Mg$_{5}$ZnO$_{6}$ [R32]
functional: r2SCAN
lattice parameter along the a axis: 6.023 Å
cell length c: 12.66 Å

K$_{5}$HBr$_{4}$ [I4/mmm], Cs at the K position (CsK) (next to 6 Br), substituted fraction x = 1/15
functional: r2SCAN
lattice parameter along the a axis: 4.670 Å
cell length c: 32.49 Å
mean distance between the dopant and its 6 nearest neighbours: 3.429 Å
ΔV/V (per-atom volumes): 3.128 %

Ta2CSeTe [P3m1]
functional: r2SCAN+D3(BJ)
lattice parameter along the a axis: 3.364 Å
cell length c: 9.336 Å
calculated density: 10.53 g/cm³
avg. NN distance r$_{NN}$: 2.430 Å
average interlayer spacing: 9.336 Å

AuCu2Sn4 [R-3m]
functional: r2SCAN
lattice parameter along the a axis: 4.372 Å
cell length c: 26.92 Å
calculated density: 8.929 g/cm³
avg. NN distance r$_{NN}$: 2.716 Å
minimum interatomic distance: 2.659 Å